crystal; symmetry; system; theory; total spin moment m_s of the cell [μB]; highest spin magnetic moment among all atomic sites [μB]
Cr2O3; R-3c; neutral H interstitial, 40-atom cell; DFT (PBEsol); 1; 2.418